DFT results

We ran PET-OMat-S (machine-learned potential) on Pt2Si3 (P63/mmc, hexagonal) (+1% uniaxial strain along [1-100]) and found that its mean atomic volume is 16.3 Å^3/atom.